DFT results

## lithium tetrachlorogallate (LiGaCl₄) [C2/m], isolated sheet, 3 layers thick
PBE+D3(BJ) results
average nearest-neighbor distance: 2.382 Å
out-of-plane distance between the outermost atoms: 14.45 Å
average spacing between adjacent layers: 5.827 Å

## (001) LuNi₄As₂ surface [P4₂/mnm], 5.6 Å thick
PBEsol results
average nearest-neighbor distance: 2.375 Å
distance between the top and bottom atomic planes of the slab: 4.026 Å
shortest interatomic distance: 2.268 Å

## (0001) CoNi₂ surface [P3̄m1], 18.0 Å thick
PBEsol results
average nearest-neighbor distance: 2.430 Å
distance between the top and bottom atomic planes of the slab: 15.95 Å
shortest interatomic distance: 2.417 Å

## BiSbSTe₂ [R3m], isolated sheet, 3 layers thick
PBE+D3(BJ) results
average nearest-neighbor distance: 2.925 Å
out-of-plane distance between the outermost atoms: 26.62 Å
average spacing between adjacent layers: 9.707 Å